Compound, Space group, Case, Functional, Remark, Result
ordered CdTe0.5Se0.5, P-4m2, "gap: G0W0, wavelength: 589, thickness: 500", "r2SCAN with spin-orbit coupling, by independent particles and with the shift to G0W0's gap", -, spread in the absorption edge across light polarizations with SOC 0.06 eV; absorption coefficient α at λ = 589 nm (SOC included) 4.30 per μm; solar cell efficiency limit η_max at 500 nm absorber thickness including spin-orbit interaction 30.1 %; ε_∞ (IPA+SOC) 6.53
Cu3Au-type VIr3, -, -, "the bands' velocities (r2SCAN, with PBEsol's spin-orbit correction)", -, "bare plasma frequency from the r2SCAN functional, after any correction for spin-orbit effects 5.29 eV"
CdBe2Se3, Fdd2, -, perturbation theory (r2SCAN), -, AMSET input high-frequency relative permittivity 6.0
Zr6CoAs2, P-62m, "(10-10) facet, no spin", DFT (r2SCAN), -, γ_surf 1.62 J/m²
La5RhIn2, Pbam, -, r2SCAN+rVV10, -, shear elastic modulus 16 GPa; modulus of elasticity in tension 43 GPa
ordered Cd0.8Zn0.2O, R3m, -, DFT (r2SCAN), -, total magnetic moment per atom 0.00 μ_B/atom
MnSb3, Im-3, -, DFT (r2SCAN), -, shear elastic modulus 29 GPa; modulus of elasticity in tension 70 GPa
BaBe2N2, I4/mcm, -, Boltzmann equation in r2SCAN, -, "relative coherence contribution to the lattice thermal conductivity at room temperature (BTE, r2SCAN) 1.89 %; κ_L,max/κ_L,min (r2SCAN, 300 K) 3.15; lowest directional κ_L at room temperature (r2SCAN) 5.43 W/m·K; r2SCAN average phonon linewidth-to-frequency ratio at room temperature 1.6 %; Tr(κ_L)/3 at room temperature from DFT (r2SCAN) and the Boltzmann transport equation 13.22 W/m·K"
Ti4GeN3, P63/mmc, -, DFT (r2SCAN), -, formation energy from the elements -1.63 eV/atom
CdSnAsP, I2_12_12_1, -, DFT (r2SCAN), -, V/N 26.9 Å³/atom
NpRh4Zn3, P4/mmm, -, "r2SCAN, for the best-conducting or the mean polarisation", above a zero of ε1 at 0.74 eV that is too damped to count, first plasmon energy E_p (best-conducting or mean polarisation) 13.77 eV
ThMg16Al12, I-43m, -, DFT (r2SCAN), -, total magnetic moment per atom 0.00 μ_B/atom
thortveitite-type In2Si2O7, -, -, hybrid DFT (HSE06), -, calculated band gap E_g 4.77 eV
LaPtGe, I4_1md, -, DFT (r2SCAN), -, crystallographic density D_x 9.76 g/cm^3; energy above the convex hull of competing phases -69 meV atom⁻¹; atomisation energy per atom 5.70 eV/atom; density of states at the Fermi energy 0.56 per eV per atom
Zn3CoFe8O16, Cm, "gap: own, wavelength: 589, thickness: 50", "r2SCAN+U with independent particles and r2SCAN+U's gap, where absorption reaches 1 per μm", 0.61 eV above the gap, optical absorption edge taken at α = 1 μm⁻¹ 1.91 eV
BaSi(PO4)2, C2/m, -, r2SCAN0, -, formation energy from the elements -2.91 eV/atom
NiNbO3, P-1, -, r2SCAN+U, -, shear elastic modulus 82 GPa; modulus of elasticity in tension 216 GPa
Ba2Hg3Sn, Cm, -, r2SCAN+rVV10, -, formation energy from the elements -0.67 eV/atom
Tc2RuAl2B2, Cmmm, spin-orbit: if heavy, isotropic Eliashberg theory in r2SCAN, -, superconducting transition temperature from isotropic Eliashberg theory 0.1 K
Bi3SbTe2, C2/c, (2 0 -1) facet, r2SCAN+rVV10, -, γ_surf 0.37 J/m²
CaV4S8, Cm, -, DFT (r2SCAN), -, V/N 20.6 Å³/atom
CaSnI4, C2/m, "gap: HSE06, wavelength: 248, thickness: 500", "r2SCAN with independent particles and HSE06's gap, at long wavelengths", -, zero-frequency IPA refractive index n(0) 2.14; IPA birefringence Δn(0) in the static limit 0.109
Zr2Ti2N3, C2/m, (0 0 1) facet, DFT (r2SCAN), -, E_vac − E_F 3.54 eV
Al5Sb3Te3, Cm, (1 3 -1) facet, DFT (r2SCAN), -, γ_surf 0.59 J/m²
ThAl4Si2, Cmmm, -, DFT (r2SCAN), -, intermediate principal plasma energy normalized to the largest 0.88; solar absorptance of a flat surface 22 %; visible light transmittance of a film 10 nm thick 12 %; plasmonic quality factor −ε_1/ε_2 at 633 nm 0.73; optical reflectance for 633 nm light 74 %; reflectance difference between polarizations at 633 nm 10 points
TbMgIn, P-62m, -, DFT (r2SCAN), 4f levels left out, calculated band gap E_g 0.00 eV
BaSrGdBiO6, P-1, -, hybrid DFT (HSE06), -, calculated band gap E_g 3.54 eV
Cs3(O2)2, Fdd2, -, r2SCAN+rVV10, the magnetic order is undecided, total magnetic moment per atom 0.14 μ_B/atom
SbSe, P-3m1, -, r2SCAN+rVV10, -, formation energy from the elements -0.22 eV/atom
Nb4CrSi3, I4/mcm, -, DFT (r2SCAN), -, total magnetic moment per atom 0.00 μ_B/atom
ZrFe4Al, F-43m, -, "phonons alone in PBEsol, with the spins held in order, at 300 K", -, "electronic mean free path ℓ (300 K, phonon scattering only) 6.8 nm; ρ_ph(300 K) 17.43 uOhm cm"
SrP, P-62m, -, "derived from AMSET without the carriers' screening of phonons (r2SCAN's bands fitted to HSE06's, with spin-orbit coupling), and from the phonons' Boltzmann equation (r2SCAN)", -, "ZT_max (n-type, T = 600 K, κ_ph scaled from 300 K) 0.119"